Simulation summary

We ran r2SCAN shifted to the HSE06 gap on Ba₂Ti₃Ru₄O₁₈ [No. 14] and found that its calculated blueshift of the absorption onset from the bandgap is 0.08 eV, its absorption threshold for vertical transitions at α = 10 μm⁻¹ is 2.44 eV, its α_dir(589 nm) is 2.4 per μm and its η_max of an ideal 0.5 μm thick solar cell (direct transitions only) is 23.9 %.

We ran r²SCAN on BaCo₂Sn₈ [No. 66] (remark: metallic, and in good metals electrons carry most of the heat) and found that its Pugh ratio (K/G) is 1.98, its speed of longitudinal sound waves is 3.62 km/s, its transverse speed of sound is 1.99 km/s, its mean sound velocity vm is 2.21 km/s, its Debye temperature is 226 K and its lower limit of lattice thermal conductivity is 0.50 W m⁻¹ K⁻¹.

When C₆H₆N₄S₂ [No. 14] is calculated with r2SCAN+rVV10, the effective mass mn* for electrons 2° away from the c axis is 1.9 m0, the me* at 2° from the (100) plane normal is 9.0 m0 and the b-axis electron effective mass is 10 m0.

We ran r²SCAN on Ta3C2 [R-3m] and found that its shear modulus G is 178 GPa, its Young's modulus of elasticity is 444 GPa, its Poisson ratio is 0.25, its D_calc is 14.8 g cm⁻³, its K is 292 GPa and its Ranganathan–Ostoja-Starzewski anisotropy index is 0.28.

We ran r²SCAN on Ti₂Te₂S [No. 11] and found that its bulk elastic modulus is 46 GPa.

We ran r2SCAN+rVV10 on Sr₃Pd₂Bi₃ [No. 63] and found that its single-crystal elastic constant C44 is 27.6 GPa, its single-crystal elastic constant C55 is 31.4 GPa and its single-crystal elastic constant C66 is 28.0 GPa.

When Rb₂KRuF₆ [No. 12] is calculated with r²SCAN, the ΔEf is -2.63 eV per atom.

We ran r²SCAN on Sc₅ZnIn₄ [No. 123] and found that its shear modulus G is 32.3 GPa, its Young's modulus of elasticity is 84.6 GPa, its Poisson ratio is 0.31, its D_calc is 5.77 g cm⁻³, its K is 73.6 GPa and its Ranganathan–Ostoja-Starzewski anisotropy index is 5.3.